First-principles data

formula, space group, functional, theoretical electronic band gap [eV]
Fe2SnS4, I4, HSE06, 2.08